Computed values

Calculations on Cu4Ga2O7 in P63/mmc, #194 with PBE+D4+U yield a net spin moment of 0.31 μB per atom.
Calculations on Ag2Cr3BiO8 in R-3m, #166 with r2SCAN yield a net spin moment of 0.53 μB per atom.
Calculations on CdMnPI in Cm (+2% biaxial strain in the (001) plane) with LDA yield a net spin moment of 0.00 μB per atom.
With PBEsol, we obtain for a free-standing 2D crystal of vanadium(IV) telluride (VTe2) (remark: doubtful) a net spin moment of 0.21 μB per atom.
When RbNiF3 (6H hexagonal perovskite, P63/mmc) is measured, the saturation moment per atom is 0.152 μB (4.2 K). Calculations on cubic RbNiF3 in Pm-3m with LDA+U yield a net spin moment of 0.00 μB per atom.
Experiment gives Ni (Fm-3m) a saturation moment per atom of 0.6 μB (bulk). With PBEsol+SOC, we obtain for nickel (Ni) in I4/mmm, #139 (remark: doubtful) a net spin moment of 0.57 μB per atom.
Calculations on Co2MoAl in Fm-3m, #225 with PBEsol yield a net spin moment of 0.62 μB per atom.
Calculations on ScMnSi in P-62m, #189 (collinear AFM, moments changing sign from one (0001) plane to the next) with PBE yield a net spin moment of 0.00 μB per atom.